CaAgBr₃ (R-3) by optB86b-vdW -> volume 29.1 Å³ per atom
zirconium disulphide (P-3m1) by HSE06+D3 -> calculated band gap 1.39 eV [measured: band gap 1.68 eV (n-type)]
Li₃Ti₄O₉ (P1), no spin by DFT (r2SCAN) -> volume 10.3 Å³ per atom
Cs2NaCeBr6 (Fm-3m) by r2SCAN+rVV10 -> calculated least direct gap 1.16 eV
Y₂SeS₂ (Immm) by hybrid DFT (HSE06) -> calculated band gap 2.75 eV
CuPt3O6 (Cmmm) by r2SCAN+rVV10 -> largest atomic moment 0.58 μB, magnetisation 0.09 T, size of the spin polarisation at Fermi level 46 %, lead of parallel spins over the best other order 9 meV per magnetic atom
Pd₂TiIn (Fm-3m) by DFT-PBE -> bulk modulus 142 GPa
NaCuMn2O6 (P63/mcm) by r2SCAN+rVV10 (remark: the magnetic order is undecided) -> net moment 0.00 μB per atom